## α-Al2O3, Mg-on-Al substitution next to a C-on-O substitution, charge -1, spin 1, about C1 symmetry, nucleus: Al with 5 O at 1.87 to 2.01 Å and 1 C at 1.90 Å, 1.9 Å from the atom with the most spin
HSE06 results
remark: the isotropic part lacks core polarization
isotropic ²⁷Al hyperfine coupling a: -26.5 MHz
axial ²⁷Al hyperfine coupling b (A∥ = a + 2b): 1.39 MHz